Calculated properties

When a neutral N-on-As antisite defect in B3NPAs in Cm (simulation box of 24 atoms) is calculated with hybrid DFT (HSE06), the density of states within about 0.4 eV of the Fermi level is 0.021 states/eV per atom. We ran DFT (r2SCAN) on Ru substituting for Ir in IrN2 in P21/c (1 in 12) and found that its calculated widest gap near the Fermi level is 0.363 eV and its calculated gap between filled and empty levels is 0.000 eV. When Hf5Ti2C3N4 in R3m is calculated with DFT (r2SCAN), the density of states within about 0.4 eV of the Fermi level is 0.266 states/eV per atom. When neutral interstitial Nb in TaNbMo2P4 in P3m1 (48-atom supercell, elemental reference states) is calculated with PET-OMAD-S (machine-learned potential) (remark: doubtful: a label or description may not fit the structure that was computed), the formation energy is 5.35 eV. We ran HSE06+D3(BJ) on a sheet of MnV2S6 in C2/m (1 layer) (remark: doubtful) and found that its calculated band gap is 0.00 eV. We ran DFT (r2SCAN) on cubic CsVF3 and found that its largest spin moment on one atom is 2.464 μB. When the (001) surface of IrRh in Pmmn (10.8 Å film) is calculated with r²SCAN+SOC, the surface energy is 2.59 J/m². When the (100) CaCuAl surface in I4/mmm (film thickness 6.5 Å) is calculated with hybrid DFT (HSE06) (remark: doubtful), the density of states within about 0.2 eV of the Fermi level is 0.259 states/eV per atom. When a neutral In-on-Pd antisite defect (next to 6 Au, 2 In and 4 Pd) in Pd6Au5In in Immm (simulation box of 36 atoms) is calculated with r²SCAN+SOC, the density of states within about 0.4 eV of the Fermi level is 0.330 states/eV per atom. When a neutral Ru vacancy in VRuCoSi3 in R3m (24-atom cell) is calculated with DFT (r2SCAN), the density of states within about 0.4 eV of the Fermi level is 0.463 states/eV per atom. When ZrMo3S8 in P-6m2 is calculated with rVV10, the density of states within about 0.4 eV of the Fermi level is 0.153 states/eV per atom. When Ca3Zn in Pnma is calculated with MACE-MPA-0 (machine-learned potential), the formation energy is -0.14 eV per atom.